Calculated properties

1. Ge3Si3N8 in R3, +0.75% biaxial strain in the (0001) plane: AM05 calculated direct gap E_g,dir 3.021 eV
2. ZnPb3O4 in Amm2: DFT-PBEsol lowest zone-center optical phonon frequency (negative if imaginary) -125.6 cm-1, photon energy at which the absorption coefficient reaches 10 μm⁻¹ 1.873 eV, reflectance (589 nm) 29.15 %, RI at 589 nm 3.154, extinction coefficient at 589 nm 0.743, RI at 193 nm 1.809
3. SrGa2PtO6 in R-3: MACE-MPA-0 (machine-learned potential) ΔH_f -1.87 eV per atom
4. Hf2ZnC in P6_3/mmc: DFT-r2SCAN crystal density 11.11 g/cc, average nearest-neighbor distance ⟨d_NN⟩ 2.435 angstrom, cell length a 3.253 angstrom, c-axis length 14.17 angstrom, average of the 12 shortest interatomic distances from the Zn site 3.105 angstrom
5. V2ReS4Se2 in P3m1, lattice fixed to that of Ta2ReS4Se2: rVV10 net spin moment 0.22 Bohr magnetons per atom
6. ordered NaMgAs0.5P0.5 in P-4m2: PET-OMAD-S (machine-learned potential) volume per atom 21.9 Å³/atom
7. Mn2Ni3 in I4/mmm: MACE-MPA-0 (machine-learned potential) (remark: not the ground state; doubtful: it relaxed to a cell whose proportions differ from the given one's by over 8%; without LO-TO splitting) top zone-centre optical mode 236 cm-1
8. Ni2Te in Cmcm, lattice fixed to that of Ni2Se: vdW-DF2 density of states N(E) averaged over approximately E_F ± 0.2 eV 1.166 states/eV per atom
9. SnTe in I4/mmm: DFT (LDA) density of states N(E) averaged over approximately E_F ± 0.2 eV 0.267 states/eV per atom, mean carrier speed at the Fermi energy 7.318 10⁵ m/s
10. Ag3In2 in Fddd: DFT-r2SCAN volume per atom 20.1 Å³/atom
11. Ti3Mo2Al in P4/mmm, at 4 GPa: v2-sregTM density of states N(E) averaged over approximately E_F ± 0.2 eV 1.005 states/eV per atom
12. SnTe2 in I4/mcm: LDA+SOC density of states N(E) averaged over approximately E_F ± 0.2 eV 0.239 states/eV per atom
13. Mg5Ag6Al in Immm: HISS density of states N(E) averaged over approximately E_F ± 0.4 eV 0.228 states/eV per atom
14. Ag3RhCo6 in P3m1: DFT-r2SCAN net spin moment 1.18 Bohr magnetons per atom
15. CdZnSnO4 in Pmma, -2% uniaxial strain along [001]: DFT-PBEsol volume per atom 12.8 Å³/atom
16. Ag4TeF2 in I4/mmm: r²SCAN+D3(BJ) electron band mass 0.42 m_0